First-principles data

Compound & Symmetry & Case & Method & Cell parameter a [Å] & b lattice parameter [Å] & Unit-cell parameter c [Å] & Crystal density [g/cc] & Mean nearest-neighbour distance [Å] & Minimum first-shell distance around Ca [Å] \\
\hline
monoclinic BaCaAl$_{4}$O$_{8}$ & Pm & under biaxial strain of -1.5% in the (100) plane & HSE06 & 5.665 & 3.771 & 7.340 & 4.450 & 1.961 & 2.464 \\